Compound & Space group & System & Functional & Remark & Total magnetic moment per atom [μ_B/atom] \\
\hline
Au2 Si2 Sm1 & I4/mmm & - & GGA-PBEsol & - & 1.1 \\
In2 Mn1 Mo1 O6 & R3 & - & rSCAN & - & 0.7 \\
KScRu2O6 & Imm2 & - & HSEsol & - & 0.4 \\
(100)-oriented Al2 B2 Mn3 surface & Cmmm & 4.3 Å thin film & HSE & - & 1.5 \\
(001)-oriented Fe4 Ni7 Pd1 surface & P$\bar{1}$ & 18.4 Å thin film & HSE & - & 1.6 \\
samarium(III) sulfide (Sm$_2$S$_3$) & Pnma & - & GGA-PBEsol & - & 2.0 \\
(10$\bar{1}$1)-oriented Mn7 Nb6 surface & R$\bar{3}$m & 8.2 Å thin film & r²SCAN & doubtful & 1.0 \\
BaCoO3 & Cmcm & (100) surface, 5.7 Å film & HSEsol & - & 0.6 \\
Au1 Ti1 & - & (100)-oriented film, t ≈ 14 Å, outermost Au atoms replaced with Ag & HSE12s & - & 0.8 \\
Co4 Ge1 Ni3 Ru1 Si3 & Pm & - & GGA-PBEsol & - & 0.0 \\
(10$\bar{1}$1)-oriented Al1 Co2 Cu2 surface & R$\bar{3}$m & 6.6 Å thin film & HSEsol & - & 0.7 \\
Cu1 Nd1 Si1 & P6$_3$/mmc & - & PBEsol+U+D3(BJ) & - & 1.0 \\